First-principles data

Task: estimate the r²SCAN+rVV10+SOC result for Pb2CdSe3 (P-3m1, #164) (remark: doubtful: it includes the strain energy of another functional's geometry).
Answer: formation energy -0.6 eV per atom

Q: What does PBEsol+DMFT give for a (001)-oriented surface of Ni3In4 (C2/m, #12) (thickness t = 4.9 Å)?
A: The calculated band gap is 0.0 eV.

Task: estimate the DFT-PBEsol result for a (100) film of Au3InGaSb (about 8 Å thick (on the ordered crystal's own axes), with Cd for the outermost In).
Answer: density of states within about 0.2 eV of the Fermi level 0.246 states/eV per atom

Q: What does r²SCAN+SOC give for Ga-site Pb (site 2 of 2) in ordered In0.6Ga0.4P0.8As0.2 (Cm, #8) (1/6 substitution) (remark: doubtful: it includes the strain energy of another functional's geometry)?
A: The substitution energy is 1.9 eV.

Task: estimate the optB88-vdW result for Mo-site Ni in scheelite-type calcium molybdate (I41/a, #88) (1/4 substitution).
Answer: net spin moment of the cell 4 μB and largest spin moment on one atom 1.394 μB

Q: What does DFT-PBEsol give for Rh3NiPt3 (Cmcm, #63)?
A: The volume is 14 Å³ per atom.

Q: What does MS-PBEl give for Ti8Al2C3N3 (P3m1, #156)?
A: The density of states within about 0.4 eV of the Fermi level is 0.404 states/eV per atom.

Task: estimate the HISS result for ordered Ga0.375Al0.625As0.5Sb0.5 (R3m, #160).
Answer: calculated widest gap near the Fermi level 0.820 eV and calculated gap between filled and empty levels 0.820 eV

Q: What does DFT (LDA) give for a (101)-oriented surface of ScMo2Al4 (I4/mmm, #139) (thickness t = 16.5 Å)?
A: The density of states within about 0.2 eV of the Fermi level is 0.545 states/eV per atom.

Q: What does GAM give for a 2D form of ordered Hf0.8Zr0.2S0.2Te1.8?
A: The work function is 4.6 eV.

Q: What does DFT-PBEsol give for CaScSe2 (P4/mmm, #123)?
A: The elastic constant C13 is 17.68 GPa, the elastic constant C33 is 168.6 GPa, the elastic constant C44 is 32.24 GPa, the Poisson's ratio (Hill average) is 0.235, the longitudinal speed of sound in a polycrystal is 5.279 km/s and the transverse speed of sound in a polycrystal is 3.106 km/s.

Task: estimate the HSE06+D3 result for PtSe2 (platinum diselenide) (R-3m, #166).
Answer: calculated smallest direct gap 1.473 eV

Task: estimate the DFT (r2SCAN) result for a (10-10)-oriented surface of Cs2BiF6 (P-3m1, #164) (thickness t = 11.2 Å).
Answer: mean distance to the nearest neighbour 2.331 Å, distance between the film's outermost nuclei 9.074 Å and shortest distance between two atoms 2.109 Å

Task: estimate the PBEsol+D3(BJ) result for O-site N (1-fold site) in SeO2 (selenium dioxide) (P212121, #19) (1/16 substitution) (remark: doubtful).
Answer: calculated widest gap near the Fermi level 2.081 eV

Task: estimate the r²SCAN+SOC result for ordered Ta2W0.5Mo2.5 (P4/mmm, #123).
Answer: density of states within about 0.4 eV of the Fermi level 0.597 states/eV per atom

Q: What does DFT-PBEsol give for S-site P (site 2 of 4) in ZrSn3S6Te2 (Cm, #8) (1/12 substitution)?
A: The density of states within about 0.4 eV of the Fermi level is 0.252 states/eV per atom.